First-principles data

DFT-PBEsol gives orthorhombic Sb2Fe2P3Cl3 (space group Pmm2, No. 25) a formation energy of -0.1 eV per atom.
PBE+U predicts that rhombohedral CdMnTi2O6 (space group R3, No. 146) (shear strain of +2.4% between the [11-20] and [0001] directions) has a maximum spin magnetic moment on a single atom of 4.617 μ_B.
vdW-DF-cx predicts that LuHg (space group Pm-3m) (on the lattice of LuAu) has a DOS within ~0.2 eV of E_F of 0.744 states/eV per atom, a mean Fermi speed of 4.723 10⁵ m/s, a Hill-averaged shear modulus G_H of 44.13 GPa, an E_Hill of 119.3 GPa, an elastic stiffness constant C11 of 162.1 GPa and an elastic stiffness constant C12 of 120.1 GPa.
DFT-r2SCAN predicts that normal spinel Mg2TiO4 has an atomic volume of 11 Å3/atom.
GFN1-xTB (tight binding) gives a freestanding sheet of ZrPtS4 (uniaxially strained in-plane by +2%, normal to a shortest lattice vector) (remark: without LO-TO splitting) a maximum zone-center phonon frequency (no LO-TO splitting) of 305 cm^-1.
PBE+D3(BJ) gives monoclinic In2SbAsSeTe5 (space group Pm, No. 6) (under biaxial strain of +2% in the (001) plane, other dimensions fixed) a calculated band gap E_g of 0.0 eV.
DFT-PBEsol predicts that monoclinic Bi4PO4I (space group C2/m, No. 12) (remark: doubtful: the gap is so narrow that the bands may be inverted) has an electron band mass of 0.13 m₀.
DFT-PBEsol gives orthorhombic SrPbTi2O6 (space group Pmm2, No. 25) a lattice parameter a of 3.892 Å, a lattice parameter b of 7.796 Å, a unit-cell edge length c of 3.996 Å, a crystallographic density D_x of 6.663 g/cm^3, a mean NN distance of 2.028 Å and a d_min(Sr–first shell) of 2.639 Å.
HSE06@PBE predicts that trigonal Cd2SSe (space group P3m1, No. 156) has a calculated band gap E_g of 1.6 eV.
SCAN gives a freestanding sheet of PbBi2Se4 an electron band mass of 0.12 m₀.
DFT-PBE gives phenacite-type Ge3N4 an atomic volume of 13 Å3/atom.
DFT-PBEsol gives a freestanding sheet of CdBr2 an EA of 3.9 eV.
DFT-PBEsol predicts that a sheet of TaWS2Se2 (+0.8% uniaxial strain in its plane, at right angles to a shortest lattice vector) has an in-plane lateral strain of -0.186 %.
revTPSS gives tetragonal Mg2PdZn (space group P4/mmm, No. 123) (uniaxially strained by +1% along [001]) (remark: doubtful) a mean Fermi speed of 9.380 10⁵ m/s.
DFT-PBE predicts that ThCr2Si2-type PrCo2Si2 (biaxially strained by +1.6% in the (001) plane) (remark: doubtful: the cells may be in different spin or electronic states, so their differences needn't come from the stated change) has an atomic volume of 16 Å3/atom.
EAM (force field) predicts that orthorhombic CoCu3 (space group Cmmm, No. 65) has a lowest zone-centre optic mode frequency (negative when imaginary) of -74.77 cm^-1.
DFT-PBEsol predicts that monoclinic TaNbO5 (space group Pm, No. 6) (uniaxially strained by -2% along [001]) has a directional harmonic mean hole mass ⟨1/m_h*⟩⁻¹ of 1.801 m₀.
DFT-PBEsol gives NaCl-type AgF a mean Fermi speed of 2.171 10⁵ m/s.
PW91 gives TaMnB2 (space group Amm2) (+1.5% biaxial strain in the (010) plane) a DOS within ~0.2 eV of E_F of 0.565 states/eV per atom and a mean Fermi speed of 2.965 10⁵ m/s.
DFT-r2SCAN predicts that tetragonal Sn4ZnSe5 (space group I4/mmm, No. 139) (P = 6 GPa) (remark: doubtful) has a DOS within ~0.2 eV of E_F of 0.111 states/eV per atom.
PBE+D3(BJ) gives trigonal TiSSe (space group P-3m1, No. 164) (uniaxially strained by -1% along [1-100]) an atomic volume of 19 Å3/atom.
DFT-PBEsol gives rhombohedral GaScO3 (space group R3c, No. 161) (in the GaAlO3 lattice) a static dielectric constant ε_0 of 13.
r²SCAN+rVV10 predicts that W3MoTe8 (space group P-6m2) (remark: doubtful) has an electron band mass of 0.49 m₀.
DFT-PBE predicts that Zn5C2Te (space group P-62m) (-3% biaxial strain in the (0001) plane) has a lowest zone-centre optic mode frequency (negative when imaginary) of 45.42 cm^-1.